Simulation summary

At the r²SCAN+rVV10 level, Li4Ir2PdPt2 (space group R-3m) shows a formation energy from the elements of -0.33 eV/atom.

At the r2SCAN level, CaAlSi (space group P63/mmc) shows a formation energy from the elements of -0.43 eV/atom.

At the r2SCAN level, Zr2RhCu (space group Fm-3m, No. 225) shows a formation energy from the elements of -0.45 eV/atom.

According to r²SCAN+rVV10, BiPtSe (space group P213, No. 198) has a formation energy from the elements of -0.39 eV/atom.

According to r²SCAN+rVV10, K2TlCl3 (space group C2/m, No. 12) has a formation energy from the elements of -1.91 eV/atom.

At the PBE level, Li2Zn2Ge (space group I41/amd, No. 141) shows a formation energy from the elements of -0.21 eV/atom.

According to r2SCAN, Yb2Sn (space group P63/mmc, No. 194) has a formation energy from the elements of -0.73 eV/atom.

At the r²SCAN+rVV10 level, Sr4OI6 (space group P63mc, No. 186) shows a formation energy from the elements of -2.19 eV/atom.

According to r²SCAN+rVV10, Bi2Sn2S5 (space group P-3m1) has a formation energy from the elements of -0.43 eV/atom.

According to r²SCAN+rVV10, Ca3LaBi2 (space group I4mm, No. 107) has a formation energy from the elements of -0.90 eV/atom.

According to rev-vdW-DF2, Rb2K2H3(OH) (space group Fmm2, No. 42) has a formation energy from the elements of -0.62 eV/atom.

According to r2SCAN, Pb2GaNbO6 (space group R3m, No. 160) has a formation energy from the elements of -2.05 eV/atom.

According to r2SCAN, CaSn2 (space group P-3m1, No. 164) has a formation energy from the elements of -0.49 eV/atom.

At the r²SCAN+rVV10 level, K3Al2As3 (space group P21/m, No. 11) shows a formation energy from the elements of -0.72 eV/atom.

At the PBEsol level, Y2CoRuGa (space group Imm2, No. 44) shows a formation energy from the elements of -0.45 eV/atom.

According to r2SCAN, PbSi2O5 (space group C2) has a formation energy from the elements of -2.57 eV/atom.

According to r2SCAN, CaMg4Pb2Ge (space group R-3m, No. 166) has a formation energy from the elements of -0.28 eV/atom.

At the r²SCAN+rVV10 level, InSnCl3 (space group Cmcm, No. 63) shows a formation energy from the elements of -1.09 eV/atom.

According to r²SCAN+rVV10, BaCa2Bi2 (space group Pnma) has a formation energy from the elements of -1.06 eV/atom.

At the r2SCAN level, SrOI2 (space group R3m, No. 160) shows a formation energy from the elements of -1.57 eV/atom.

According to r²SCAN+D4, Li2TiS3 (space group C2/m) has a formation energy from the elements of -1.57 eV/atom.

According to r2SCAN, LaPrC4 (space group P4/mmm, No. 123) has a formation energy from the elements of -0.29 eV/atom.

According to PBE, Ba5In5Bi (space group P-6m2, No. 187) has a formation energy from the elements of -0.56 eV/atom.

At the r²SCAN+rVV10 level, Li2Zn2In3P5 (space group I-4m2, No. 119) shows a formation energy from the elements of -0.48 eV/atom.